Computed values

The (110) surface of ScZrZn2 [Fm-3m] (7.0 Å film) was studied in HSE12s+SOC, where its work function Φ equals 4.09 eV. Within DFT-HSE06, the (100) face of Ba₃Pd₂Ga₂ [Immm, orthorhombic] (10.9 Å film) is found to have a work function Φ of 2.50 eV. Within DFT-r2SCAN, the (110) surface of Ga-III [I4/mmm] (9.9 Å film) is found to have a work function Φ of 4.45 eV. Experimentally, Ga (Cmce) has a work function of 4.36 eV. Within rev-vdW-DF2, the (11-20) face of LaAg₂Zn [R-3m, rhombohedral] (4.6 Å film) is found to have a work function Φ of 3.86 eV. Within DFT-PBEsol, the (101) face of ε-dititanium nitride (10.2 Å film) is found to have a work function Φ of 3.08 eV. The (0001) face of TaNi₃ [R-3m, rhombohedral] (6.4 Å film) was studied in r2SCAN+rVV10, where its work function Φ equals 5.06 eV. Within DFT-PBEsol, a (100)-oriented slab of HfVGa (about 9 Å thick (on the ordered crystal's own axes), with Al for the outermost Ga) is found to have a work function Φ of 4.06 eV. The (100) face of PtIn₅ [I4/mcm, tetragonal] (10.5 Å film) was studied in rev-vdW-DF2, where its work function Φ equals 4.23 eV.